DFT results

Crystal & Space group & Functional & Work function φ [eV] \\
\hline
tetragonal Sc$_4$AgIn$_3$(104) slab & P4/mmm, tetragonal & DFT-r2SCAN & 3.95 \\